Crystal; Symmetry; Case; Theory; Remark; Result
rhombohedral Al2Ga5P4Sb3; R3m, No. 160; +2.4% biaxial strain in the (10-10) plane; PET-OMAD-S (machine-learned potential); -; mean atomic volume 24.4 Å³/atom
monoclinic KLiO2Zn; C2/m, No. 12; +3.6% uniaxial strain along [001]; DFT-HSE06; -; calculated E_gap 3.86 eV
ScHf2Fe9; R-3m; -; OFR2; -; "DOS near E_F (about ±0.4 eV) 0.776 states/eV per atom; near-E_F spin polarization 1.68 %; maximum local spin moment 2.389 μ_B"
NaLaZr2O6; R3; -0.75% uniaxial strain along [1-100]; HSE06+BSE; doubtful; "exciton binding energy (lowest direct state) 0.657 eV; energy of the lowest optically active exciton 5.016 eV; refractive index at λ = 589 nm from the Bethe–Salpeter equation 2.176"